First-principles data

vdW-DF2 run on Y2InN [P63/mmc, no. 194] (remark: doubtful: it includes the strain energy of another functional's geometry) finished: formation energy per atom = -1.05 eV atom⁻¹
DFT (PBEsol) run on Zr8Pt2AgAu [I4/mmm, no. 139], (100) in-plane biaxial strain of -0.8% (remark: without LO-TO splitting) finished: highest Γ-point phonon frequency = 233 cm-1
DFT (r2SCAN) run on ordered Cd0.5Zn0.5S0.5Se0.5 [P3m1, no. 156], (0001) in-plane biaxial strain of -2.4% finished: atomic volume = 23.3 Å^3/atom
DFT (r2SCAN) run on MgZr2Sn [P4/mmm, no. 123] finished: bulk modulus B_0 = 91 GPa
r²SCAN+D3(BJ) run on AuPS2 [Cm], +2.4% uniaxial strain along [001] finished: energy difference ΔE with respect to the unstrained lattice = 1.990 meV per atom, uniaxial stress (tension positive) = 1.242 GPa
DFT (r2SCAN) run on HfW2ZrSi4 [Pm] finished: formation energy per atom = -0.44 eV atom⁻¹
DFT (PBEsol) run on BaAgBr6 [R-3m, no. 166] finished: calculated density = 4.968 g/cc, mean nearest-neighbor separation = 2.688 angstrom, cell parameter a = 10.26 angstrom, length of lattice vector c = 7.975 angstrom, average distance from the Br site to the atoms in its nearest-neighbour shell = 2.606 angstrom
hybrid DFT (HSE06) run on Zn2HgSeTe2 [Cm, no. 8] finished: average of the 4 shortest interatomic distances from the Zn site = 2.603 angstrom